crystal; case; functional; remark; lattice thermal conductivity at 300 K (1e21 defects/cm³) [W/(m K)]
zinc-blende silicon carbide; Na_C, Na relaxes away from the ideal site, net defect charge +3, phonon scattering by carriers not included; r2SCAN + T-matrix and Boltzmann transport; "this method missed its lab check on dopants that give free carriers; the defect's scattering is probably a little low; rough, as it's largely extrapolated to long waves; rough, as an atom is too loosely held to be harmonic"; 27.4